Simulation summary

FeV5O12 [P1, triclinic]
functional: r2SCAN+U
magnetic moment at the Fe site: 3.41 Bohr magnetons

Ag3NpCl7 [Cm, monoclinic]
functional: r2SCAN+rVV10
magnetic moment at the Np site: 2.88 Bohr magnetons

VW4Se10 [R3m, rhombohedral]
functional: r2SCAN+rVV10
magnetic moment at the V site: 1.02 Bohr magnetons

HfTi2MnCo8 [R3m, rhombohedral]
functional: r2SCAN meta-GGA
magnetic moment at the Hf site: -0.30 Bohr magnetons
magnetic moment at the Mn site: 3.75 Bohr magnetons

MgCoNi14 [Amm2, orthorhombic]
functional: r2SCAN meta-GGA
magnetic moment at the Mg site: -0.05 Bohr magnetons
magnetic moment at the Co site: 1.89 Bohr magnetons

Na3Ca2AmO6 [C2/m, monoclinic]
functional: r2SCAN meta-GGA
magnetic moment at the Am site: 4.02 Bohr magnetons

Sc4CP2 [Pbam, orthorhombic]
functional: r2SCAN meta-GGA
magnetic moment at the C site: -0.06 Bohr magnetons

CuMoF6 [I4/mmm, tetragonal]
functional: r2SCAN+U
magnetic moment at the Cu site: 0.81 Bohr magnetons
magnetic moment at the Mo site: 1.11 Bohr magnetons

PuRuAsH2 [Cmcm, orthorhombic]
functional: r2SCAN meta-GGA
magnetic moment at the Pu site: 4.40 Bohr magnetons
magnetic moment at the Ru site: 0.06 Bohr magnetons
magnetic moment at the As site: -0.09 Bohr magnetons

NbRhPt14 [P4/mmm]
functional: r2SCAN meta-GGA
magnetic moment at the Rh site: 0.35 Bohr magnetons

FePd6Au2 [C2/m]
functional: r2SCAN meta-GGA
magnetic moment at the Fe site: 3.60 Bohr magnetons
magnetic moment at the Au site: 0.06 Bohr magnetons

C30H24CoN4O14 [P-1, triclinic]
functional: r2SCAN+rVV10
magnetic moment at the Co site: 2.54 Bohr magnetons

MoP2O7 [P21]
functional: r2SCAN+U
magnetic moment at the Mo site: 1.14 Bohr magnetons

V2Mn3Ga [Cmmm, orthorhombic]
functional: r2SCAN meta-GGA
magnetic moment at the V site: -2.09 Bohr magnetons
magnetic moment at the Ga site: -0.09 Bohr magnetons

Fe5Si [C2/m, monoclinic]
functional: r2SCAN meta-GGA
magnetic moment at the Si site: -0.13 Bohr magnetons

Rb2PuO2Br4 [C2/m]
functional: r2SCAN+rVV10
magnetic moment at the Pu site: 1.62 Bohr magnetons
magnetic moment at the O site: -0.10 Bohr magnetons

SrMg2MnN4 [Pmn21, orthorhombic]
functional: r2SCAN meta-GGA
magnetic moment at the Mn site: 0.88 Bohr magnetons

LaCo5P3 [Cmcm, orthorhombic]
functional: r2SCAN meta-GGA
magnetic moment at the La site: -0.07 Bohr magnetons

Ba2NiSbO6 [Fm-3m, cubic]
functional: r2SCAN+U
magnetic moment at the Ni site: 1.52 Bohr magnetons
magnetic moment at the O site: -0.10 Bohr magnetons

Am6ZrO12 [R-3, rhombohedral]
functional: r2SCAN meta-GGA
magnetic moment at the Am site: 5.12 Bohr magnetons

K4FeP2S8 [P-1, triclinic]
functional: r2SCAN+rVV10
magnetic moment at the Fe site: 1.94 Bohr magnetons

LiPa2PuS4 [P2/m]
functional: r2SCAN meta-GGA
magnetic moment at the Pu site: 4.82 Bohr magnetons

Fr3NaCd2F9 [P-3m1, trigonal]
functional: r2SCAN meta-GGA
magnetic moment at the Cd site: 0.10 Bohr magnetons

CsCu2MoBr8 [C2/m, monoclinic]
functional: r2SCAN+U+rVV10
magnetic moment at the Cu site: -0.46 Bohr magnetons
magnetic moment at the Mo site: 2.21 Bohr magnetons

Y4CoCu3 [Pmm2]
functional: r2SCAN meta-GGA
magnetic moment at the Co site: 1.33 Bohr magnetons

Mn2CuAu6 [P42/mnm]
functional: r2SCAN meta-GGA
magnetic moment at the Mn site: 4.21 Bohr magnetons

Na2CeCuF8 [P-1, triclinic]
functional: r2SCAN+U
magnetic moment at the Cu site: 0.78 Bohr magnetons

Zr3Fe8Al [P3m1, trigonal]
functional: r2SCAN meta-GGA
magnetic moment at the Al site: -0.15 Bohr magnetons

Zr2Ti3Nb2 [C2/m, monoclinic]
functional: r2SCAN meta-GGA
magnetic moment at the Zr site: -0.11 Bohr magnetons
magnetic moment at the Nb site: -0.25 Bohr magnetons

ScHf3Co4 [Pmmm, orthorhombic]
functional: r2SCAN meta-GGA
magnetic moment at the Sc site: -0.25 Bohr magnetons

Eu(HF2)2 [Fddd, orthorhombic]
functional: r2SCAN meta-GGA
magnetic moment at the Eu site: 6.80 Bohr magnetons

Hf2Mn5AlB2 [P4/mbm]
functional: r2SCAN meta-GGA
magnetic moment at the Hf site: -0.26 Bohr magnetons
magnetic moment at the Al site: -0.08 Bohr magnetons
magnetic moment at the B site: -0.18 Bohr magnetons